GaSn2Bi (I-42d) | r2SCAN+rVV10 | energy of formation: 0.1 eV per atom
Mg5Rb5CsBr2Cl14 (I4mm, No. 107) | evGW0 | calculated band gap: 7.1 eV
Al4Nb12SiC6P (P-6, No. 174) | r²SCAN | density: 6.56 g/cm³ | energy above competing phases: 82 meV/atom | cohesive energy: 6.66 eV/atom | states at Fermi level: 0.31 per eV per atom
Be5Sr4Na2Si5 (R3m, No. 160) | r2SCAN+rVV10 | volume: 21 Å³ per atom
AlBN2 (Pna21, No. 33) | r²SCAN | volume: 8 Å³ per atom
Sc8BaAs4Se6 (Cmcm, No. 63) | r²SCAN | volume: 22 Å³ per atom
Cu4BiLi2O8 (I4/mmm, No. 139) | r²SCAN | density: 5.21 g/cm³ | energy above competing phases: 73 meV/atom | cohesive energy: 3.96 eV/atom | states at Fermi level: 0.16 per eV per atom
Ag2HgSnTeS3 (Cm) | the study of doping limits (r2SCAN+rVV10, against HSE06's band edges) | n-type doping limit below the conduction-band bottom: -0.05 eV | p-type doping limit above the valence-band top: 0.16 eV | higher doping limit: 0.16 eV